First-principles data

crystal; system; functional; remark; energy change from the stoichiometric interface (relative to N2 at 0 K, uncorrected) [eV per N removed]
a shorted capacitor of wurtzite Al0.67Sc0.33N (0001) between Ti-ended TiN(111) electrodes; 8 cation planes thick, ordered alloy with zigzag chains of the rarer cation, rock-salt TiN strained to fit the film, abrupt single-domain model, with 1/3 N removed for each outermost cation at its top interface, polarized away from the top interface; RPBE on r2SCAN+rVV10 geometries; "not checked against measurements; the electrode is strained by up to 5.6%; includes any change in the interface's reconstruction"; 2.44